LaYGeI2 (No. 160), nanosheet, 1L by DFT (PBE) (remark: doubtful) => ionization energy 4.6 eV
Al3P2As (11-20) (No. 156), d_slab = 5.9 Å by HSE06@PBE => ionization energy 5.9 eV
wurtzite magnesium telluride (10-10), d_slab = 11.9 Å by LAK => ionization energy 6.1 eV
BaH2 (Pnma), (100) surface, 9.9 Å film by vdW-DF-cx => ionization energy 4.5 eV
ordered In0.5Ga0.5Se0.5Te0.5, nanosheet by DFT (PBEsol) (remark: doubtful) => ionization energy 4.9 eV
alpha-quartz GeO2 (P3221), (0001) surface, 5.8 Å film by DFT-LDA => ionization energy 8.5 eV
CsBSe3 (P21/c), (001) surface, 8.9 Å film by PBE0@PBE => ionization energy 5.6 eV
molybdenum sulfide selenide (No. 164), nanosheet, 2-layer by rSCAN => ionization energy 6.1 eV
wurtzite gallium nitride (10-10), d_slab = 5.5 Å by DFT-LDA => ionization energy 6.1 eV; vs measured: GaN (P63mc): ionisation energy 7.5 eV (p-type; sum of electron affinity and band gap)
SnGeSi (100) (No. 12), 6.2 Å slab, dangling bonds saturated with H by DFT-LDA => ionization energy 4.8 eV
InAl2P3 (100) (No. 119), d_slab = 4.0 Å by optB88-vdW => ionization energy 6.0 eV
PbSnO2 (P4/nmm), sheet, 1 layer by r2SCAN+D3(BJ) (remark: doubtful) => ionization energy 4.4 eV
wurtzite mercury telluride (10-10), d_slab = 16.0 Å by HSE03 => ionization energy 5.1 eV; vs measured: HgTe (F-43m): ionisation energy 5.5 eV (photoelectric threshold)
molybdenum diselenide, nanosheet by rSCAN => ionization energy 5.5 eV
Ga2AlP3 (Imm2), (010) surface, 17.5 Å film by DFT (PBE) => ionization energy 5.5 eV
GaAl2As3 (P3m1), (11-20) surface, 8.0 Å film by DFT (PBE) => ionization energy 5.2 eV